DFT results

K3OsNb2O6(BO3)2 [Ima2], transition: Néel by r²SCAN fit to orders, Monte Carlo -> T_N (fit to magnetic configurations) 129 K
Li2Fe3O5 [Pnna], transition: Néel by r²SCAN+U fit to orders, Monte Carlo -> T_N (fit to magnetic configurations) 552 K
alpha-Fe2O3 [R-3c], transition: Néel by r²SCAN+U+rVV10 fit to orders, Monte Carlo -> T_N (fit to magnetic configurations) 798 K; vs observed: Néel temperature = 950 K (hematite (α))
La2AcMnPO3Te [P4/nmm], transition: Néel by r²SCAN fit to orders, Monte Carlo -> T_N (fit to magnetic configurations) 463 K
Sr2CrOsO6 [P4/mcc], transition: Néel by r²SCAN+U fit to orders, Monte Carlo -> T_N (fit to magnetic configurations) 586 K
SrLaFeMoO6 [P21/m], transition: Néel by r²SCAN+U fit to orders, Monte Carlo -> T_N (fit to magnetic configurations) 336 K